{"compound": "breaking of the Si-N bond by HF₂⁻(aq) in SiN_x modeled as the cluster SiF₃-NHSiH₃", "system": "4 further explicit waters, etchant at 1 mol/L, associative path", "method": "r²SCAN-D4/SMD//B3LYP-D4", "remark": "this method missed its lab check; in ωB97M-V/SMD it lies below a neighboring minimum, so is no barrier from that side", "Gibbs energy of the first transition state relative to the separated reactants (Si-F forms and H transfer, 25 °C) [kJ/mol]": 22.6, "Gibbs energy of the second transition state relative to the separated reactants (H transfer, 25 °C) [kJ/mol]": -12.5, "Gibbs energy of the third transition state relative to the separated reactants (Si-O forms, 25 °C) [kJ/mol]": -13.9}
{"compound": "monoclinic hafnia", "system": "C_O-Nb_Hf complex, charge +2, spin 1/2, on the O site with 3 Hf at a mean 2.08 Å, about C1 symmetry, nucleus: Nb with 6 O at 1.99 to 2.19 Å and 1 C at 2.02 Å, part of the defect, 2.02 Å from the atom with the most spin", "method": "PBEsol on HSE06 geometries", "remark": "transition-metal guests' couplings missed their lab check; the orbital term is left out, and may be large", "axial ⁹³Nb hyperfine coupling b (A∥ = a + 2b) [MHz]": -15.8}
{"compound": "lithium fluoride (LiF)", "space_group": "Fm3̄m, #225", "system": "in tension along [100], other stresses relaxed", "method": "RPBE", "remark": "the same calculation in r2SCAN missed its lab check; in r2SCAN an instability sets in before the peak", "ideal tensile strength (first peak of the true stress) [GPa]": 3.38}
{"compound": "aqueous cleavage of the Si-O bond of SiF3-OAl(OH)3⁻ (a cluster model of a silicate of Al) by acid hydrolysis with H3O⁺", "system": "3 further explicit waters, etchant at 1 mol/L, associative path", "method": "r²SCAN-D4/SMD//B3LYP-D4", "remark": "this method missed its lab check; the metal has fewer neighbors than in many solids, so may react far more easily than its film; the metal may hold too few waters; forms with a further bridge, which can be much lower, were left out", "Gibbs energy barrier at 25 °C (largest rise from the reactants or any minimum reached first) [kJ/mol]": 42.6, "log10 of the Eyring rate per bond in s⁻¹ (25 °C, 1 mol/L of etchant)": 5.3}
{"compound": "gaseous InMe(OSiMe3)", "system": "name: methyl(trimethylsiloxo)indium", "method": "G0W0@ωB97X-D3(BJ)//ωB97X-D3(BJ)", "remark": "not checked against measurements", "binding energy of occupied level 1 (counted from the highest, with levels of like energy grouped) [eV]": 7.7, "binding energy of occupied level 2 (counted from the highest, with levels of like energy grouped) [eV]": 9.8, "binding energy of occupied level 3 (counted from the highest, with levels of like energy grouped) [eV]": 10.1, "binding energy of occupied level 4 (counted from the highest, with levels of like energy grouped) [eV]": 10.6, "binding energy of occupied level 5 (counted from the highest, with levels of like energy grouped) [eV]": 11.2, "binding energy of occupied level 6 (counted from the highest, with levels of like energy grouped) [eV]": 11.5}
{"compound": "β-Ga2O3", "space_group": "C2/m", "system": "P on O's site, on the O site with 4 Ga neighbours at a mean 2.01 Å, and after taking an electron on the O site with 3 Ga neighbours at a mean 1.87 Å, net spin 0 μB at charge +7 and 1 μB at charge +6", "method": "DFT-r2SCAN", "remark": "it has rearranged away from the named sites; the same atoms are lower as another defect; one charge is never the lowest (negative U); an unsure charge correction", "mass-weighted displacement ΔQ between the charge states (+7/+6) [amu^½ Å]": 13.87, "largest displacement of an atom between the charge states (+7/+6) [Å]": 1.80}
{"compound": "α-Al2O3", "space_group": "R-3c", "system": "C on Al's site next to Hf on Al's site, charge +1, spin 1/2, about C3 symmetry, nucleus: Al with 6 O at 1.84 to 1.96 Å, 2.95 Å from the atom with the most spin, mean of 3 alike", "method": "r²SCAN on HSE06 geometries", "remark": "this charge is never the stable one; the isotropic part lacks core polarization", "isotropic ²⁷Al hyperfine coupling a [MHz]": 5.71, "axial ²⁷Al hyperfine coupling b (A∥ = a + 2b) [MHz]": 0.93}
{"compound": "InGaZnO₄ (amorphous, low density, 4.75 g/cm³)", "system": "O atom (neighbours In at 2.08 Å (which has 5 O), In at 2.09 Å (6 O), In at 2.12 Å (5 O)), defect-free, quenched sample 6, 1 eV broadening, energy scale calibrated to ZnO's measured peak", "method": "r²SCAN with a full core hole", "remark": "not checked against measurements; a learned potential made the glass", "peak cross-section of the O K-edge absorption (1st of 2 peaks) [Mb]": 0.84, "peak cross-section of the O K-edge absorption (2nd of 2 peaks) [Mb]": 0.95}
{"compound": "amorphous In-Zn mixed oxide with a molar In-to-Zn ratio of 1:2", "system": "Zn atom (bonded to 4 O; 2.46 Å from the defect) at an O vacancy holding two H (charge 0; as two H on metals; the missing O was bonded to 2 In and 1 Zn; nearest metals Zn at 1.8 Å, In at 1.9 Å, In at 2.4 Å, In at 3.1 Å and Zn at 3.6 Å)", "method": "DFT-r2SCAN", "remark": "not checked against measurements; a learned potential made the glass; with the core hole its sign may differ", "initial-state Zn 1s binding-energy shift (relative to its element's mean in the defect-free film) [eV]": 0.05, "initial-state Zn 1s binding-energy shift (relative to the same atom without the defect) [eV]": 0.27}
{"compound": "clean 2×1-reconstructed Si(001) surface", "system": "band of the scissor of NH2 bonded to Ge (one mode per cell) at the reacting site after the step NH3(g) → NH2* + H* (at neighbouring atoms of two dimers in one row (bare Ge and bare Ge)), 2.4 nm² cell", "method": "DFT-PBEsol", "remark": "the product may have lower forms", "harmonic wavenumber [cm-1]": 1488}
{"compound": "bilayer of boron phosphide on MoSSe (Se-Mo-S from the bottom) in AbA Cb stacking", "system": "sites lettered from the bottom, anions in capitals, strained to a common lattice", "method": "DFT (LDA)", "remark": "not checked against measurements", "energy relative to AbA Ba stacking [meV per unit cell]": -30.47, "interlayer spacing between the facing atomic planes [Å]": 3.141, "electrostatic potential step (vacuum above minus below) [mV]": -395.9, "interlayer shear mode of rigid layers [cm-1]": 32.3, "interlayer breathing mode of rigid layers [cm-1]": 60.1}
{"compound": "Cr_Mo–H_ad complex in free-standing monolayer 2H-MoTe₂", "method": "rev-vdW-DF2", "remark": "the same atoms are lower as another defect; its spin or shape changed in this method; not checked against measurements", "formation energy when neutral (from bcc Cr, H2 gas and bcc Mo) [eV]": 1.84}
{"compound": "Ta substituting for Al at the (211) twin boundary in θ-CuAl2", "system": "1.36 solute atoms per nm²", "method": "PBEsol + Landauer transport", "remark": "the same calculation in r2SCAN missed its lab check on pure metals' clean boundaries; may include another fault beside the boundary; may not be converged", "specific resistance added to the clean boundary's [fΩ m²]": 0.12, "specific resistance [fΩ m²]": 0.987, "mean electron reflection probability [%]": 49.4, "Landauer conductance per area [×10¹⁵ S/m²]": 0.5001}
{"compound": "amorphous ZrSiO₄ network", "system": "reaction Zr-O + NH3 → Zr-NH2 + H-O of one molecule with one Zr-O bond, at one 2.24 Å bond picked as typical, with the attacked Zr bonded to 6 O, and the leaving O to 1 Si and 2 Zr at angles of 106° and 129° to the bond", "method": "transition-state theory on r²SCAN+rVV10", "remark": "not checked against measurements; a learned potential made the glass; other bonds change too; includes the molecule's move from another atom, where it may react more easily; the attacked bond doesn't fully break; no tunnelling or back reaction", "log10 of the prefactor in s⁻¹ (including the zero-point term, 25 °C)": 12.3, "log10 of the prefactor in s⁻¹ (including the zero-point term, 400 °C)": 12.0, "log10 of the prefactor in s⁻¹ (including the zero-point term, 900 °C)": 11.8}
{"compound": "the gas-phase dissociative ionization e⁻ + TiF4(NCMe) → TiF3(NCMe)⁺ + F + 2 e⁻", "system": "NCMe: acetonitrile", "method": "CCSD(T)//ωB97X-D3(BJ)", "remark": "not checked against measurements; some of this molecule's thresholds have a large triples correction", "thermochemical threshold energy at 0 K [eV]": 12.31}
{"compound": "vanadium nitride (VN)", "space_group": "P6̄m2, #187", "system": "scandium diffusion via vacancies, on V's site, paired with a vacancy of V, rich limits set by the pure elements or spontaneous vacancies, ignoring other compounds", "method": "DFT-r2SCAN", "remark": "this method missed its lab check; a structure wasn't relaxed in its final electronic state; diffusion in real samples may be far faster", "activation energy of diffusion with equilibrium vacancies (V-rich) [eV]": 6.42, "activation energy of diffusion with equilibrium vacancies (N-rich) [eV]": 3.71}